Calculated properties

compound	symmetry	functional	result
MnAu4Zn5	P4/mmm	r2SCAN	avg. Bader charge (Mn) 0.56 e; avg. Bader charge (Au) -0.67 e; avg. Bader charge (Zn) 0.43 e
Al2 Fe1 Hf3 Zr3	P-62m	r2SCAN	Fermi-level DOS projected onto Hf 5d orbitals (per eV per Hf atom) 1.18; Fermi-level DOS projected onto Zr 4d orbitals (per eV per Zr atom) 0.79; Fermi-level DOS projected onto Fe 3d orbitals (per eV per Fe atom) 0.70; Fermi-level DOS projected onto Al 3p orbitals (per eV per Al atom) 0.32
Ir6 Ni1 V1	Fmmm	r2SCAN	total magnetic moment per atom 0.00 μB per atom
Co2 Rh1 Zr8	C2/m	r2SCAN	number of electrons in occupied 4d states per Zr atom 3.1; occupied Zr 4d band centre relative to EF -1.94 eV; number of electrons in occupied 3d states per Co atom 7.9; occupied Co 3d band centre relative to EF -2.07 eV; number of electrons in occupied 4d states per Rh atom 8.3; occupied Rh 4d band centre relative to EF -3.26 eV
Al1 K1 Te2	C2/c	r²SCAN+rVV10	conduction-band density-of-states effective mass 0.72 m_e; Nc at 300 K 1.5e+19 cm⁻³; CB1–CB2 separation 0.00 eV; hole eff. mass 1.3 m_e; density of states effective mass of holes 2.5 m_e; valence-band effective DOS at 300 K 1e+20 cm⁻³
Al1 Cr1 Pt6	P4/mmm	r2SCAN	spectral reflectance R(λ) at 450 nm 63 %; spectral reflectance R(λ) at 550 nm 60 %; spectral reflectance R(λ) at 633 nm 60 %; spectral reflectance R(λ) at 650 nm 60 %
Ag1 Al4 La2 Si3	P-4m2	r2SCAN	Fermi-level DOS projected onto La 5d orbitals (per eV per La atom) 0.60; Fermi-level DOS projected onto La 4f orbitals (per eV per La atom) 0.14; Fermi-level DOS projected onto Ag 4d orbitals (per eV per Ag atom) 0.059; Fermi-level DOS projected onto Al 3p orbitals (per eV per Al atom) 0.20; Fermi-level DOS projected onto Si 3p orbitals (per eV per Si atom) 0.16
In1 Mg3 Pt2	Fd-3m	r2SCAN	Im ε_inter at ħω = 0.5 eV 102; Im ε_inter at ħω = 0.75 eV 55; Im ε_inter at ħω = 1 eV 39; Im ε_inter at ħω = 1.25 eV 34; Im ε_inter at ħω = 1.5 eV 30; Im ε_inter at ħω = 2 eV 20
Ca2 Pd5 Sn1	I4mm	r2SCAN	avg. Bader charge (Ca) 1.33 e; avg. Bader charge (Pd) -0.57 e; avg. Bader charge (Sn) 0.21 e
Na4 Pm1 S8 Tb3	R-3m	r2SCAN	closest Tb–S contact distance 2.76 Å; closest Pm–S contact distance 2.81 Å; closest Na–S contact distance 2.90 Å
Cu1 Pd5 Sb1	P4/mmm	r2SCAN	g(EF) 0.52 per eV per atom
Sc3MnCu2	P4/mmm	r2SCAN	number of electrons in occupied 3d states per Sc atom 2.0; occupied Sc 3d band centre relative to EF -1.78 eV; number of electrons in occupied 3d states per Mn atom 5.5; occupied Mn 3d band centre relative to EF -3.15 eV; number of electrons in occupied 3d states per Cu atom 9.7; occupied Cu 3d band centre relative to EF -3.38 eV
Bi1 K1 O12 P4	P21/c	r²SCAN shifted to the HSE06 gap	static refractive index n(0) 1.68; high-frequency dielectric constant ε∞ 2.81; index of refraction n for 589 nm light 1.69; long-wavelength refractive-index anisotropy 0.014; optical birefringence at 589 nm 0.016; Vd 53
CdC12N2H10Br2	P-1	r²SCAN+rVV10	pressure derivative of the band gap -120 meV/GPa; theoretical band gap volume deformation potential 1.92 eV; theoretical logarithmic volume derivative of the minimum direct bandgap 1.91 eV; incompressibility K 15.9 GPa
Co2CuGe	I4/mmm	r2SCAN	number of electrons in occupied 4p states per Ge atom 3.3; occupied Ge 4p band centre relative to EF -4.72 eV
B2 Nb2 Ni3	Cmmm	r2SCAN	bulk resistivity times mean free path along the axis where the product is largest 30.9 ×10⁻¹⁶ Ω m²
Co4 Ga1 Nb1	F-43m	r2SCAN	local magnetic moment on Nb -0.44 Bohr magnetons; local magnetic moment on Co 1.73 Bohr magnetons; local magnetic moment on Ga 0.04 Bohr magnetons
F30 S1 Sr7 Y6	R-3	r2SCAN	closest Y–F contact distance 2.25 Å; closest Sr–F contact distance 2.49 Å; closest Y–S contact distance 2.92 Å
Rb2PtH2	R-3m	HSE06	theoretical minimum vertical gap between the valence and conduction bands 3.27 eV; theoretical band gap with SOC 2.92 eV; theoretical min. direct gap (incl. SOC) 2.92 eV
Ba1 O4 Sb2	C2/m	r²SCAN+rVV10	average Bader volume of Ba 24.7 Å³; average Bader volume of Sb 26.8 Å³; average Bader volume of O 16.3 Å³
Fe9 Hf1 Nb2	R-3m	r2SCAN	plasma energy 2.62 eV; r.m.s. Fermi speed 2.41 ×10⁵ m/s; resistivity–mean free path product (ρλ) 18.9 ×10⁻¹⁶ Ω m²; smallest principal plasma frequency 2.16 eV; maximum plasma frequency 2.82 eV; figure of merit ρλ along the optimal transport axis 16.4 ×10⁻¹⁶ Ω m²
ScZr2Ag	P4mm	r2SCAN	shear modulus 40.0 GPa; tensile modulus 104 GPa; Poisson's ratio 0.30; theoretical density 6.37 g cm⁻³; incompressibility K 87.2 GPa; universal anisotropy index A^U 1.1
La2 Mg1 O1 Sc1	P4/mmm	r2SCAN	Fermi-level DOS projected onto La 5d orbitals (per eV per La atom) 1.40; Fermi-level DOS projected onto La 4f orbitals (per eV per La atom) 0.16; Fermi-level DOS projected onto Sc 3d orbitals (per eV per Sc atom) 1.26; Fermi-level DOS projected onto O 2p orbitals (per eV per O atom) 0.019
K1 Rb1 S1 Se2 V1	C2/m	r²SCAN+rVV10	number of electrons in occupied 4p states per Rb atom 6.0; mean energy of the filled rubidium 4p states measured from the valence band edge -11.10 eV; number of electrons in occupied 3p states per K atom 6.0; mean energy of the filled potassium 3p states measured from the valence band edge -13.91 eV; number of electrons in occupied 3d states per V atom 3.8; mean energy of the filled vanadium 3d states measured from the valence band edge -2.43 eV
Gd1 O6 Rh1 Sr3	R-3c	r2SCAN	conduction-band density-of-states effective mass 12 m_e; Nc at 300 K 1.1e+21 cm⁻³; energy of the next same-spin conduction band above the lowest conduction band 0.00 eV; ΔE from CBM to opposite-spin CBM 0.01 eV; hole eff. mass 3.4 m_e; density of states effective mass of holes 3.0 m_e
Cs1 Ir1 O6 Ta1	Imma	r²SCAN shifted to the HSE06 gap	static refractive index n(0) 2.63; high-frequency dielectric constant ε∞ 6.94; index of refraction n for 589 nm light 2.75; long-wavelength refractive-index anisotropy 0.393; optical birefringence at 589 nm 0.284; photon energy at which the direct absorption coefficient reaches 1 μm⁻¹ 1.51 eV
Ba1 In2 Rh2	I4/mmm	r2SCAN	avg. Bader charge (Ba) 1.30 e; avg. Bader charge (Rh) -0.78 e; avg. Bader charge (In) 0.13 e
Fe3CrSb2(PO4)6	R3	r²SCAN+U shifted to the HSE06 gap	n⊥c (λ = 589 nm) 1.84; refractive index along the c axis at 589 nm 1.89
P2 S8 Sr3	R-3c	r²SCAN with spin–orbit coupling	spin splitting ΔEVB 0.00 meV; spin-splitting parameter α of the valence band 0.00 eV Å; spin splitting ΔCB 0.00 meV; k-linear conduction-band spin-splitting coefficient 0.00 eV Å
C14H14BrNO5	P21	HSE06	theoretical band gap 2.92 eV
Li1 Lu1 S3 Sr1	C2/m	r²SCAN with spin–orbit coupling	spin splitting ΔEVB 0.00 meV; spin-splitting parameter α of the valence band 0.00 eV Å; spin splitting ΔCB 0.00 meV; k-linear conduction-band spin-splitting coefficient 0.00 eV Å
F2 O4 V3	P-1	r²SCAN+U	avg. Bader charge (V) 2.08 e; avg. Bader charge (O) -1.18 e; avg. Bader charge (F) -0.77 e